First-principles data

With r²SCAN, we obtain for orthorhombic InGa<sub>3</sub>PBi<sub>3</sub> (space group Pmm2, no. 25) a softest optical mode frequency at q = 0 (negative if unstable) of 23.19 1/cm. With r²SCAN, we obtain for rhombohedral Al<sub>3</sub>In<sub>2</sub>As<sub>4</sub>P (space group R3m, no. 160) a softest optical mode frequency at q = 0 (negative if unstable) of 37.92 1/cm, an isotropic average of the lattice thermal conductivity tensor at 300 K of 22.17 W/m·K, a lattice thermal conductivity κ<sub>⊥</sub> (normal to c) at 300 K of 26.55 W/m·K, a c-axis phonon thermal conductivity κ<sub>ph</sub> at T = 300 K of 13.41 W/m·K and a directionally averaged lattice thermal conductivity at 300 K without isotope scattering of 22.20 W/m·K. With r²SCAN, we obtain for In5GaP5As (space group P3m1) (-1% biaxial strain in the (11-20) plane) a softest optical mode frequency at q = 0 (negative if unstable) of 33.20 1/cm. With PET-MAD-S 1.6 (machine-learned potential), we obtain for MgSc2Ta (space group Cmmm) a softest optical mode frequency at q = 0 (negative if unstable) of 87.23 1/cm. With PBEsol, we obtain for tetragonal Pb<sub>2</sub>NbCGe<sub>2</sub> (space group I-4m2, no. 119) a softest optical mode frequency at q = 0 (negative if unstable) of -53.68 1/cm. Calculations on hexagonal BaLiSb (space group P6<sub>3</sub>/mmc, no. 194) with PBEsol yield a softest optical mode frequency at q = 0 (negative if unstable) of 64.05 1/cm, an isotropic average of the lattice thermal conductivity tensor at 300 K of 2.685 W/m·K, a lattice thermal conductivity κ<sub>⊥</sub> (normal to c) at 300 K of 2.751 W/m·K, a c-axis phonon thermal conductivity κ<sub>ph</sub> at T = 300 K of 2.552 W/m·K and a directionally averaged lattice thermal conductivity at 300 K without isotope scattering of 2.768 W/m·K. Calculations on rhombohedral Cu<sub>3</sub>Mg<sub>2</sub>P (space group R-3m, no. 166) (lattice fixed to that of Mg<sub>2</sub>Cu<sub>3</sub>As) with r²SCAN yield a softest optical mode frequency at q = 0 (negative if unstable) of 85.57 1/cm. With MACE-MPA-0 (machine-learned potential), we obtain for LuIn2AuO6 (space group P-1) a softest optical mode frequency at q = 0 (negative if unstable) of 57.73 1/cm. Calculations on trigonal Ni<sub>2</sub>TiP<sub>2</sub> (space group P-3m1, no. 164) with MACE-MPA-0 (machine-learned potential) yield a softest optical mode frequency at q = 0 (negative if unstable) of 131.7 1/cm. Calculations on orthorhombic CoCu<sub>2</sub>Ru<sub>2</sub> (space group Immm, no. 71) with PBEsol yield a softest optical mode frequency at q = 0 (negative if unstable) of 111.2 1/cm. With r²SCAN, we obtain for rhombohedral ordered Sn<sub>0.25</sub>Si<sub>0.75</sub> (space group R-3m, no. 166) a softest optical mode frequency at q = 0 (negative if unstable) of 52.57 1/cm. Calculations on Cs2SrMgBi2 (space group P-4m2) with HSE06 yield a softest optical mode frequency at q = 0 (negative if unstable) of 38.91 1/cm. With r²SCAN, we obtain for tetragonal Zn<sub>4</sub>AgInLa<sub>6</sub> (space group I4/mmm, no. 139) (ε = +2.4% along [001], all other strain components zero) a softest optical mode frequency at q = 0 (negative if unstable) of 26.93 1/cm. Calculations on wurtzite BeS (space group P6<sub>3</sub>mc, no. 186) (ε<sub>biax</sub> = +1.5% in the (11-20) plane, all other strains zero) with r²SCAN yield a softest optical mode frequency at q = 0 (negative if unstable) of 166.3 1/cm. Calculations on orthorhombic Al<sub>2</sub>SrSe<sub>4</sub> (space group Cccm, no. 66) with PBEsol yield a softest optical mode frequency at q = 0 (negative if unstable) of 47.26 1/cm, an isotropic average of the lattice thermal conductivity tensor at 300 K of 2.252 W/m·K and a directionally averaged lattice thermal conductivity at 300 K without isotope scattering of 2.282 W/m·K. With PET-OMat-S (machine-learned potential), we obtain for cubic NiScLiSi (space group F-43m, no. 216) (-1.2% isotropic strain within the (001) plane) a softest optical mode frequency at q = 0 (negative if unstable) of 218.9 1/cm. Calculations on tetragonal TaF<sub>4</sub> (space group I4/mmm, no. 139) (-2% isotropic strain within the (001) plane) with r2SCAN+D3(BJ) yield a softest optical mode frequency at q = 0 (negative if unstable) of 107.8 1/cm. Calculations on tetragonal Pb<sub>5</sub>SSe<sub>3</sub>Te (space group I4mm, no. 107) with PET-OMat-S (machine-learned potential) yield a softest optical mode frequency at q = 0 (negative if unstable) of -52.10 1/cm. With MACE-MPA-0 (machine-learned potential), we obtain for rhombohedral ordered AlP<sub>0.5</sub>Sb<sub>0.5</sub> (space group R3m, no. 160) a softest optical mode frequency at q = 0 (negative if unstable) of 48.40 1/cm. Calculations on SrCa3S4 (space group P4/mmm) with PBEsol yield a softest optical mode frequency at q = 0 (negative if unstable) of 72.72 1/cm, a mean electronic dielectric constant ε<sub>∞</sub> of 5.123, a polarization-averaged long-wavelength refractive index of 2.263 and a signed birefringence (n<sub>ε</sub> − n<sub>ω</sub>) of 0.002. With r²SCAN, we obtain for rhombohedral AgCu<sub>3</sub>InMg (space group R3m, no. 160) a softest optical mode frequency at q = 0 (negative if unstable) of 52.33 1/cm. Calculations on tetragonal GaLi<sub>2</sub>LuS<sub>4</sub> (space group I-4, no. 82) with PBEsol yield a softest optical mode frequency at q = 0 (negative if unstable) of 83.90 1/cm, a mean electronic dielectric constant ε<sub>∞</sub> of 4.710, a polarization-averaged long-wavelength refractive index of 2.170 and a signed birefringence (n<sub>ε</sub> − n<sub>ω</sub>) of 0.058. With HSE06, we obtain for C40 VSi2 (space group P6222) (+2.25% shear strain between [11-20] and [1-100]) a softest optical mode frequency at q = 0 (negative if unstable) of 167.1 1/cm. Calculations on trigonal Ti<sub>2</sub>CN<sub>4</sub> (space group P-3m1, no. 164) with PBEsol yield a softest optical mode frequency at q = 0 (negative if unstable) of 164.8 1/cm, a mean electronic dielectric constant ε<sub>∞</sub> of 10.38 and a polarization-averaged long-wavelength refractive index of 3.222.